DFT results

ordered Hg₀.₈Zn₀.₂S₀.₄Te₀.₆ (R3m, rhombohedral)
functional: PET-MAD-S 1.6 (machine-learned potential)
elastic constant C44: 12.41 GPa
Poisson's ratio (Hill average): 0.349
longitudinal speed of sound in a polycrystal: 2.962 km/s
transverse speed of sound in a polycrystal: 1.425 km/s
elastic Debye temperature: 153.2 K

Cd₂HgSe₂Te (P3m1, trigonal)
functional: PBEsol
elastic constant C44: 12.38 GPa
Poisson's ratio (Hill average): 0.366
longitudinal speed of sound in a polycrystal: 3.203 km/s
transverse speed of sound in a polycrystal: 1.471 km/s
elastic Debye temperature: 158.2 K

Bi₄P₂Se₃ (P3̄m1, trigonal)
functional: PET-MAD-S 1.6+D3(BJ) (machine-learned potential)
elastic constant C44: 28.54 GPa
Poisson's ratio (Hill average): 0.257

RbCuTe (P-6m2)
functional: PET-OMat-S (machine-learned potential)
elastic constant C44: 10.82 GPa
Poisson's ratio (Hill average): 0.235
longitudinal speed of sound in a polycrystal: 3.192 km/s
transverse speed of sound in a polycrystal: 1.878 km/s
elastic Debye temperature: 195.7 K